## Ca3LaAu4 in Im-3m, no. 229
DFT-r2SCAN results
ΔHf: -0.83 eV atom⁻¹

## ZrTi2Al5 in I4/mmm, (114) surface
DFT-r2SCAN results
surface formation energy: 1.74 J/m^2

## Ag2SiS3 in P21/c, no. 14
DFT-r2SCAN results
density: 4.38 g cm⁻³
E_hull (compound itself excluded from the hull): 3 meV/atom
crystal binding energy relative to isolated atoms: 3.68 eV atom⁻¹
experimental value: density 4.3988 g/cm³ (monoclinic, calculated from X-ray cell)

## rutile SnO2 in P42/mnm
DFT-HSE06 results
ΔHf: -1.69 eV atom⁻¹
experimental value: formation enthalpy -580.8 kJ/mol (cassiterite, 298 K)

## CaAgF5 in P-1, no. 2
DFT-r2SCAN results
remark: the magnetic order is undecided
largest local moment: 0.98 μ_B
volume magnetization μ0M: 0.11 T

## TiAsTe in Immm, no. 71, (010)-oriented surface
r2SCAN+rVV10 results
work function φ: 5.00 eV

## Ca2NdRuO6 in Pc, no. 7
r2SCAN+rVV10 results
density: 5.43 g cm⁻³
E_hull (compound itself excluded from the hull): -17 meV/atom

## Bi2GeS4 in R-3m, no. 166
rev-vdW-DF2 results
net spin moment: 0.00 Bohr magnetons per atom

## Mn6Co6Ga3Ge in R-3m, no. 166, (01-12)-oriented surface
DFT-r2SCAN results
work function φ: 3.94 eV

## Ba2MnTiO6 in R-3m
r2SCAN+U results
bulk modulus B0: 140 GPa

## ScGeSe3 in R-3
HSE06+D3 results
V/N: 23.5 Å³/atom

## BaPdIn3 in Cmcm, no. 63
DFT-r2SCAN results
V/N: 27.1 Å³/atom

## EuHg3 in P63/mmc
DFT-r2SCAN results
ΔHf: -0.47 eV atom⁻¹

## VCo in Pm-3m, no. 221, (111)-oriented surface
DFT-r2SCAN results
work function φ: 3.62 eV

## Mg2CdTe3 in Cc
r2SCAN+rVV10 results
V/N: 33.8 Å³/atom

## Hf3GaC2 in P63/mmc, no. 194
DFT-r2SCAN results
ΔHf: -0.95 eV atom⁻¹